| crystal | symmetry | system | theory | remark | E_rel (reference: Cm ordering, 39% unlike pairs) [meV atom⁻¹] |
|---|---|---|---|---|---|
| cadmium mercury telluride (CdHgTe2) | Cm, monoclinic | - | r²SCAN+D3(BJ) | - | 0.403 |
| magnesium zinc oxide (MgZn2O3) | Cm, monoclinic | Cm order with 44% unlike pairs | rigid-ion Morse (force field) | - | 0.359 |
| Ge2SeTe | Cm, monoclinic | Cm order with 50% unlike pairs | DFT (LDA) | doubtful: it includes the strain energy of another functional's geometry | -8.873 |
| GaAl2As3 | Cm | - | DFT-PBEsol | - | 0.800 |